LuSi in Cmcm (0.2 at.% excess Si) was studied in r2SCAN + transition-state theory with r2SCAN vibrations (remark: this method missed its lab check on diffusion in compounds; a lower path may exist), where its activation energy for net-transport (not tracer) diffusion of Lu along the a axis at 300 °C equals 2.13 eV, its log₁₀ of the a-axis Lu diffusivity for net mass transport (not the tracer diffusivity) in cm²/s at 100 °C equals -34.3, its log₁₀ of the a-axis Lu diffusivity for net mass transport (not the tracer diffusivity) in cm²/s at 300 °C equals -24.3, its log₁₀ of the a-axis Lu diffusivity for net mass transport (not the tracer diffusivity) in cm²/s at 400 °C equals -21.5, its a-axis diffusion prefactor D0 for net transport of lutetium, not tracer equals 3e-06 cm²/s and its activation volume of the non-tracer, net-transport diffusivity of Lu in the [100] direction equals 1.18 atomic volumes.

Within RPBE + transition-state theory with r2SCAN vibrations, Al2Lu in No. 227 (stoichiometric composition) (remark: the same calculation in r2SCAN missed its lab check on diffusion in compounds; a lower path may exist) is found to have an Arrhenius activation energy of the Lu net-transport diffusion coefficient (not the tracer one) at 300 °C of 2.49 eV, a log10 of the mass-transport (non-tracer) diffusion coefficient of Lu in cm²/s at 100 °C of -35.5, a log10 of the mass-transport (non-tracer) diffusion coefficient of Lu in cm²/s at 300 °C of -23.8 and a log10 of the mass-transport (non-tracer) diffusion coefficient of Lu in cm²/s at 400 °C of -20.6.